{"compound": "rubidium potassium sodium antimonide RbKNaSb", "space_group": "No. 216", "system": "substitutional Sn on the Sb site, 1 in 8", "method": "r²SCAN", "lattice constant a [Å]": 8.234, "mean distance from the doped site to its 8 nearest neighbours [Å]": 3.586, "change in volume per atom [%]": 1.268}
{"compound": "Ir-Ag-Cu-Al compound IrAg2CuAl4", "space_group": "No. 156", "method": "HSE03", "density of states within about 0.4 eV of the Fermi level [states/eV per atom]": 0.221}
{"compound": "SrLa5In6", "space_group": "Immm", "system": "(001) surface, 8.3 Å film", "method": "r2SCAN+SOC", "remark": "doubtful: it includes the strain energy of another functional's geometry", "surface energy [J/m²]": 0.85}
{"compound": "Mg-Au-Cu compound Mg4Au3Cu", "space_group": "No. 166", "method": "r²SCAN", "lattice constant a [Å]": 4.570, "lattice constant c [Å]": 22.50}
{"compound": "Hf3Zr2S5Se5", "space_group": "Cm", "system": "sheet, 1 layer", "method": "r2SCAN+D3(BJ)", "cleavage energy [J/m²]": 0.33}
{"compound": "4H-silicon carbide", "space_group": "No. 186", "system": "substitutional W on the Si site (site 1 of 2), 1 in 16", "method": "GGA-PBEsol", "remark": "doubtful", "substitution energy [eV]": 4.69}
{"compound": "yttrium nickel germanide YNiGe", "space_group": "No. 62", "system": "substitutional La on the Y site, 1 in 8", "method": "r2SCAN+rVV10", "substitution energy [eV]": 0.65}
{"compound": "ZrSn2S5Se", "space_group": "Cm", "system": "sheet, 1 layer", "method": "r2SCAN+D3(BJ)", "electron affinity [eV]": 5.57}
{"compound": "calcium cobalt silicide CaCoSi", "space_group": "No. 129", "method": "HSE", "calculated band gap [eV]": 0.00}
{"compound": "Y2AuZn3Ga4", "space_group": "P-4m2", "system": "neutral C interstitial, 30-atom cell, from the pure elements", "method": "r²SCAN", "formation energy [eV]": 2.41}
{"compound": "U2SO3Cl4", "space_group": "No. 160", "method": "r2SCAN+D3(BJ)", "remark": "doubtful: the cell and its end members may not have kept one structure", "energy of mixing from UO2Cl2 and US2Cl2 in the R-3m structure [meV/atom]": 8.860}
{"compound": "GaAl3P2As2", "space_group": "No. 115", "system": "substitutional Ge on the Al site (next to 4 As), 1 in 12", "method": "AM05", "substitution energy [eV]": 1.48}
{"compound": "FeCo2", "space_group": "P-3m1", "system": "Cu substituting for Fe, 1 in 12", "method": "r²SCAN", "lattice constant a [Å]": 3.993, "lattice constant c [Å]": 4.887, "mean distance from the doped site to its 8 nearest neighbours [Å]": 2.479, "change in volume per atom [%]": -0.078}
{"compound": "Sc3Zr", "space_group": "P-6m2", "method": "r2SCAN+SOC", "calculated band gap [eV]": 0.00}
{"compound": "cadmium mercury telluride CdHg2Te3", "space_group": "No. 6", "system": "substitutional Bi on the Cd site (site 1 of 2), 1 in 4", "method": "optB88-vdW", "remark": "doubtful: it includes the strain energy of another functional's geometry", "substitution energy [eV]": 1.38}
{"compound": "yttrium bismuth molybdenum nitride YBiMo2N6", "space_group": "No. 15", "method": "MN15-L", "hole mass (harmonic mean over directions) [m_e]": 0.911}